* GaNbF₃ (Pm3̄m, No. 221): PET-MAD-S 1.6 (machine-learned potential) formation energy from the elements -1.81 eV/atom
* PbTa₂O₆ (lead metatantalate) (P4/mmm, No. 123): revTPSS formation energy from the elements -2.48 eV/atom